Computed values

With DFT-r2SCAN, we obtain for an O atom (neighbours Ga at 1.91 Å (which has 4 O), Zn at 1.96 Å (3 O), Zn at 2.07 Å (4 O), Zn at 2.14 Å (4 O); 3.06 Å from the defect) at an O vacancy holding one H (charge -1; as H on metal; the missing O was bonded to 1 Ga and 3 Zn; nearest metals Ga at 1.5 Å, Zn at 1.7 Å, Zn at 1.8 Å, Zn at 2.0 Å and Ga at 3.3 Å) in amorphous Ga-Zn mixed oxide with a molar Ga-to-Zn ratio of 1:1 (remark: such values missed their lab check; a learned potential made the glass; metals trap two of the electrons, and in HSE06 such forms are almost never as stable as charge +1) an electric quadrupole coupling constant C_Q of the O-17 nucleus of 1.74 MHz and an electric-field-gradient (EFG) asymmetry η of 0.36. With HSE06 on r2SCAN geometries, we obtain for an O atom (bonded to 3 In; 3.04 Å from the defect) at an O vacancy holding two H (charge +2; as one H on metal and a hydroxyl; the missing O was bonded to 3 In and 1 Zn; nearest metals In at 1.9 Å, In at 2.3 Å, Zn at 2.6 Å, In at 2.8 Å and In at 3.4 Å) in a-In–Ga–Zn–O with cation ratio In:Ga:Zn = 10:1:1 (remark: such values missed their lab check; a learned potential made the glass) an electric quadrupole coupling constant C_Q of the O-17 nucleus of 4.03 MHz. Calculations on an O atom (bonded to 2 In and 2 Ga; 3.95 Å from the defect) at interstitial H (charge -1; as a hydroxyl; nearest metals Ga at 2.4 Å, Ga at 2.7 Å, In at 2.7 Å, Ga at 2.9 Å and Ga at 3.6 Å) in amorphous In-Ga mixed oxide with a molar In-to-Ga ratio of 1:5 with HSE06 on r2SCAN geometries (remark: such values missed their lab check; a learned potential made the glass; metals trap two of the electrons, and in HSE06 such forms are almost never as stable as charge +1; includes a lasting rearrangement of the glass; the sign means little, as η is near 1) yield an electric quadrupole coupling constant C_Q of the O-17 nucleus of -4.29 MHz. Calculations on an O atom (bonded to 2 In, 1 Ga and 1 Zn; 2.75 Å from the defect) at interstitial H (charge -1; as H on metal; nearest metals Zn at 1.6 Å, Ga at 2.4 Å, Ga at 2.6 Å, Zn at 3.3 Å and Zn at 3.4 Å) in a-InGaZnO$_{4}$ (cooling rate 270 K/ps) with HSE06 on r2SCAN geometries (remark: such values missed their lab check; a learned potential made the glass; usually not the lowest form at this charge; includes a lasting rearrangement of the glass) yield an electric quadrupole coupling constant C_Q of the O-17 nucleus of -1.34 MHz. Calculations on an O atom (bonded to 2 In, 1 Ga and 1 Zn; 3.40 Å from the defect) at interstitial H (charge +1; as a hydroxyl; nearest metals Zn at 2.4 Å, Zn at 2.5 Å, In at 2.5 Å, Zn at 2.5 Å and Ga at 2.6 Å) in a-In–Ga–Zn–O with cation ratio In:Ga:Zn = 5:1:6 with HSE06 on r2SCAN geometries (remark: such values missed their lab check; a learned potential made the glass) yield an electric quadrupole coupling constant C_Q of the O-17 nucleus of 2.82 MHz. With HSE06 on r2SCAN geometries, we obtain for an O atom (bonded to 4 In at 2.12 to 2.27 Å) in a-In–Ga–Zn–O with cation ratio In:Ga:Zn = 3:1:1 (pristine, quenched model 1) (remark: such values missed their lab check; a learned potential made the glass) an electric quadrupole coupling constant C_Q of the O-17 nucleus of 2.28 MHz. Calculations on an O atom (bonded to 3 In and 1 Ga; 2.60 Å from the defect) at an O vacancy holding two H (charge +2; as one H on metal and a hydroxyl; the missing O was bonded to 3 In and 1 Ga; nearest metals In at 2.1 Å, Ga at 2.1 Å, In at 2.4 Å, In at 2.6 Å and In at 3.3 Å) in amorphous In-Ga mixed oxide with a molar In-to-Ga ratio of 2:1 with HSE06 on r2SCAN geometries (remark: such values missed their lab check; a learned potential made the glass) yield an electric quadrupole coupling constant C_Q of the O-17 nucleus of -3.25 MHz. With LAK on r2SCAN geometries, we obtain for an O atom (bonded to 1 In and 2 Ga; 2.86 Å from the defect) at an O vacancy holding two H (charge 0; as two H on metals; the missing O was bonded to 1 In and 2 Ga; nearest metals Ga at 1.8 Å, In at 2.1 Å, Ga at 2.9 Å, Ga at 3.0 Å and Ga at 3.3 Å) in amorphous In-Ga mixed oxide with a molar In-to-Ga ratio of 1:1 (remark: such values missed their lab check; a learned potential made the glass; includes a lasting rearrangement of the glass) an electric quadrupole coupling constant C_Q of the O-17 nucleus of 5.22 MHz. Calculations on an O atom (bonded to 2 In, 1 Ga and 1 Zn; 2.45 Å from the defect) at an O vacancy holding one H (charge +1; as H on metal; the missing O was bonded to 1 In, 1 Ga and 2 Zn; nearest metals Zn at 1.6 Å, In at 2.0 Å, Ga at 2.5 Å, Zn at 3.1 Å and Zn at 3.3 Å) in a-In–Ga–Zn–O with cation ratio In:Ga:Zn = 1:1:2 with LAK on r2SCAN geometries (remark: such values missed their lab check; a learned potential made the glass; includes a lasting rearrangement of the glass) yield an electric quadrupole coupling constant C_Q of the O-17 nucleus of -2.76 MHz. Calculations on an O atom (bonded to 1 Ga and 3 Zn; 2.74 Å from the defect) at an O vacancy holding one H (charge +1; as H on metal; the missing O was bonded to 1 In and 3 Zn; nearest metals Zn at 1.7 Å, Zn at 1.9 Å, In at 2.2 Å, Zn at 2.5 Å and Ga at 3.6 Å) in a-In–Ga–Zn–O with cation ratio In:Ga:Zn = 1:1:4 with LAK on r2SCAN geometries (remark: such values missed their lab check; a learned potential made the glass) yield an electric quadrupole coupling constant C_Q of the O-17 nucleus of -3.02 MHz. Calculations on an O atom (bonded to 1 Ga and 2 Zn at 1.88 to 1.99 Å) in amorphous Ga-Zn mixed oxide with a molar Ga-to-Zn ratio of 1:2 (pristine, quenched model 2) with HSE06 on r2SCAN geometries (remark: such values missed their lab check; a learned potential made the glass) yield an electric quadrupole coupling constant C_Q of the O-17 nucleus of 5.16 MHz. Calculations on an O atom (bonded to 3 In; 3.15 Å from the defect) at an O vacancy holding two H (charge 0; as two H on metals; the missing O was bonded to 4 In; nearest metals In at 2.1 Å, In at 2.1 Å, In at 2.3 Å, In at 2.5 Å and In at 3.5 Å) in amorphous In-Zn mixed oxide with a molar In-to-Zn ratio of 1:1 with HSE06 on r2SCAN geometries (remark: such values missed their lab check; a learned potential made the glass; includes a lasting rearrangement of the glass) yield an electric quadrupole coupling constant C_Q of the O-17 nucleus of 3.32 MHz. Calculations on an O atom (bonded to 2 In and 1 Ga; 3.88 Å from the defect) at interstitial H (charge -1; as a hydroxyl; nearest metals Ga at 2.4 Å, Ga at 2.4 Å, Ga at 2.5 Å, In at 2.7 Å and In at 2.9 Å) in a-In–Ga–Zn–O with cation ratio In:Ga:Zn = 1:4:1 with LAK on r2SCAN geometries (remark: such values missed their lab check; a learned potential made the glass; metals trap two of the electrons, and in HSE06 such forms are almost never as stable as charge +1; includes a lasting rearrangement of the glass; the sign means little, as η is near 1) yield an electric quadrupole coupling constant C_Q of the O-17 nucleus of -4.95 MHz. With HSE06 on r2SCAN geometries, we obtain for an O atom (bonded to 4 In; 3.95 Å from the defect) at an O vacancy holding one H (charge +1; as H on metal; the missing O was bonded to 1 In, 1 Ga and 2 Zn; nearest metals Ga at 1.7 Å, Zn at 2.1 Å, In at 2.5 Å, Zn at 2.8 Å and Zn at 3.5 Å) in amorphous In-Ga-Zn oxide (In:Ga:Zn = 4:2:3) (remark: such values missed their lab check; a learned potential made the glass) an electric quadrupole coupling constant C_Q of the O-17 nucleus of 2.46 MHz. With LAK on r2SCAN geometries, we obtain for an O atom (bonded to 3 In; 3.16 Å from the defect) at an O vacancy holding two H (charge 0; as two H on metals; the missing O was bonded to 4 In; nearest metals In at 2.0 Å, In at 2.2 Å, In at 2.3 Å, In at 2.6 Å and In at 3.7 Å) in non-crystalline In$_{2}$O$_{3}$ (remark: such values missed their lab check; a learned potential made the glass) an electric quadrupole coupling constant C_Q of the O-17 nucleus of 4.53 MHz. With LAK on r2SCAN geometries, we obtain for an O atom (bonded to 2 In and 2 Zn at 1.91 to 2.25 Å) in a-In–Ga–Zn–O with cation ratio In:Ga:Zn = 5:1:3 (pristine, quenched model 4) (remark: such values missed their lab check; a learned potential made the glass) an electric quadrupole coupling constant C_Q of the O-17 nucleus of -2.25 MHz.